First-principles data

Crystal, Symmetry, Functional, Remark, Energy of mixing from AlB5N5As and GaB5N5As in the Cm structure [meV/atom]
AlGaB₁₀N₁₀As₂, P1, r2SCAN+D3(BJ)-ATM, "doubtful: the cells may differ in a second way, such as a distortion that only some of them made, so their differences needn't come from the stated change", -6.472